Simulation summary

When Hf₃Si in Pmmn (cell parameters taken from Ti₃Si) is calculated with DFT (r2SCAN), the electronic density of states near the Fermi level (within about 0.2 eV) is 0.454 states/eV per atom.